According to r²SCAN, Ca$_{3}$Al$_{2}$Si$_{2}$ in #71 has an average vibrational frequency of the calcium atoms of 155 cm⁻¹, an average vibrational frequency of the aluminum atoms of 256 cm⁻¹ and an average vibrational frequency of the silicon atoms of 232 cm⁻¹.
According to r²SCAN, aluminum monoxycarbide in #115 has an electron Fröhlich parameter α$_{e}$ of 0.768, a stabilisation energy of the electron polaron of 70 meV, a polaronic electron mass of 0.34 m_0, a hole Fröhlich coupling constant of 1.36, a h⁺ polaron binding energy of 126 meV and a m* (hole polaron) of 1.1 m_0.
At the r2SCAN + SOC level, n-type carriers in Zr$_{3}$Sn$_{2}$S$_{8}$ in #12 (remark: The undoped crystal's own electrons and holes change the coefficient by 10 μV/K or more up to 10¹⁸ per cm³ at 600 K and up to 10¹⁹ at 900 K, and the second set's often at heavier doping and lower temperature too. Those values hang on the gap, and on giving electrons and holes the same relaxation time. r2SCAN usually makes a gap too narrow. HSE06 gives these bands a gap of 1.03 eV) shows a Seebeck coefficient (1e+18 cm⁻³ doping, 300 K) of -452 μV K⁻¹, a Seebeck coefficient (1e+19 cm⁻³ doping, 300 K) of -261 μV K⁻¹, a Seebeck coefficient (1e+20 cm⁻³ doping, 300 K) of -116 μV K⁻¹ and a Seebeck coefficient (1e+21 cm⁻³ doping, 300 K) of -49 μV K⁻¹.
According to r2SCAN+U, tetragonal iron chromite has an rms atomic displacement of iron per Cartesian direction at 298 K of 0.079 angstrom, an rms atomic displacement of chromium per Cartesian direction at 298 K of 0.057 angstrom and an rms atomic displacement of oxygen per Cartesian direction at 298 K of 0.068 angstrom.
According to r2SCAN + SOC, hole-type charge carriers in wurtzite-stannite Cu$_{2}$CdSiS$_{4}$ has a (S²σ/τ)_max at room temperature subject to abs(S) ≥ 100 μV/K of 8.7 ×10¹⁰ W/(m K² s).
At the r²SCAN level, CuScSnS$_{4}$ in #74 shows a √⟨u_a²⟩ of Sn at 298 K of 0.097 angstrom, an rms displacement of Sn along the b axis at 298 K of 0.084 angstrom, an rms thermal displacement of Sn atoms parallel to c at 298 K of 0.091 angstrom, a √⟨u_a²⟩ of S at 298 K of 0.089 angstrom, an rms displacement of S along the b axis at 298 K of 0.086 angstrom and an rms thermal displacement of S atoms parallel to c at 298 K of 0.090 angstrom.
At the r2SCAN + SOC level, n-type carriers in KLaPdO$_{3}$ in #12 (remark: The undoped crystal's own electrons and holes change the coefficient by 10 μV/K or more up to 10¹⁸ per cm³ at 600 K and up to 10¹⁹ at 900 K, and the second set's often at heavier doping and lower temperature too. Those values hang on the gap, and on giving electrons and holes the same relaxation time. r2SCAN usually makes a gap too narrow. HSE06 gives these bands a gap of 2.19 eV) shows a Seebeck coefficient (1e+18 cm⁻³ doping, 900 K) of -369 μV K⁻¹, a Seebeck coefficient (1e+19 cm⁻³ doping, 900 K) of -410 μV K⁻¹, a Seebeck coefficient (1e+20 cm⁻³ doping, 900 K) of -298 μV K⁻¹ and a Seebeck coefficient (1e+21 cm⁻³ doping, 900 K) of -118 μV K⁻¹.
According to r²SCAN, NbCuSi$_{2}$ in #129 has a resistivity temperature coefficient α at room temperature of 0.43 % per K, a resistivity ρ at T = 77 K of 2.1 micro-ohm cm, a resistivity of a 8 nm nanowire along the most favorable of the three axes at room temperature of 61 micro-ohm cm, a current-weighted average electron MFP ⟨ℓ⟩ at room temperature of 18 nm, a Drude relaxation time at room temperature of 35 fs and an electron thermal conductivity k$_{e}$ at room temperature (WF law) of 27 W/(m·K).